crystal, space group, method, remark, result
chalcopyrite MgSnP2, -, DFT (r2SCAN), signs depend on the cell's orientation, electronic EO coefficient r63^el -3.56 pm/V; electronic EO coefficient r41^el -3.34 pm/V
Zn3Te2Se, Cc, r²SCAN and r²SCAN+rVV10, signs depend on the cell's orientation, electronic EO coefficient r33^el 3.49 pm/V; electronic EO coefficient r21^el 2.45 pm/V; electronic EO coefficient r62^el 2.44 pm/V; electronic EO coefficient r11^el -2.42 pm/V; electronic EO coefficient r42^el -1.73 pm/V; electronic EO coefficient r51^el -1.71 pm/V
CdInPS, R3m, r²SCAN and r²SCAN+rVV10, signs depend on the cell's orientation, electronic EO coefficient r33^el -3.30 pm/V; electronic EO coefficient r22^el 2.18 pm/V; electronic EO coefficient r51^el 1.38 pm/V; electronic EO coefficient r13^el 1.30 pm/V
InAlSe3, Cmc21, r²SCAN and r²SCAN+rVV10, signs depend on the cell's orientation, electronic EO coefficient r23^el -1.36 pm/V; electronic EO coefficient r33^el -0.93 pm/V; electronic EO coefficient r13^el -0.48 pm/V; electronic EO coefficient r42^el -1.09 pm/V; electronic EO coefficient r51^el -0.48 pm/V
Ag2CdGeS4, Pna21, DFT (r2SCAN), signs depend on the cell's orientation, electronic EO coefficient r33^el 2.31 pm/V; electronic EO coefficient r13^el -1.02 pm/V; electronic EO coefficient r23^el -0.69 pm/V; electronic EO coefficient r51^el -0.98 pm/V; electronic EO coefficient r42^el -0.67 pm/V
LiCdPO4, Pna21, DFT (r2SCAN), signs depend on the cell's orientation, electronic EO coefficient r23^el -0.05 pm/V; electronic EO coefficient r13^el -0.01 pm/V; electronic EO coefficient r42^el -0.04 pm/V; electronic EO coefficient r33^el 0.04 pm/V; electronic EO coefficient r51^el -0.01 pm/V
Cu3SbS3, P212121, DFT (r2SCAN), signs depend on the cell's orientation, electronic EO coefficient r41^el 0.69 pm/V; electronic EO coefficient r63^el 0.75 pm/V; electronic EO coefficient r52^el 0.59 pm/V
ThRhSb, F-43m, r²SCAN and r²SCAN+rVV10, signs depend on the cell's orientation, electronic EO coefficient r41^el 1.35 pm/V